Computed values

methylated amorphous SiO2 (a model of SiOCH), with 2.8 Si-CH3 and 1.4 OH per nm², reaction O-H* + Ru(EtCp)2 → O-Ru(EtCp)* + EtCpH (Ru(EtCp)2 = bis(ethylcyclopentadienyl)ruthenium) at a full inhibitor layer of octylphosphonic acid (bound by OctPO3H2 + OH* → PC8H18O3* + H2O; 0.7 per nm²), 1.45 nm² cell by r²SCAN+rVV10 (remark: one patch of a glass that a learned potential made; the slab may have a lower form) → partial charge of the reacting O atom at the transition state from Bader analysis -1.44 e, partial charge of the reacting H atom at the transition state from Bader analysis 0.42 e, partial charge of the reacting Ru atom at the transition state from Bader analysis 0.81 e, partial charge of the reacting C atom at the transition state from Bader analysis -0.18 e
amorphous HfO<sub>2</sub> surface bearing 6.7 OH groups per nm², reaction Ru(tmm)(CO)3 → Ru(tmm)(CO)2* + CO (Ru(tmm)(CO)3 = tricarbonyl(trimethylenemethane)ruthenium), 1.19 nm² supercell by r²SCAN+rVV10 (remark: one patch of a glass that a learned potential made) → partial charge of the reacting O atom at the transition state from Bader analysis -1.25 e, partial charge of the reacting Ru atom at the transition state from Bader analysis 0.88 e, partial charge of the reacting C atom at the transition state from Bader analysis 1.02 e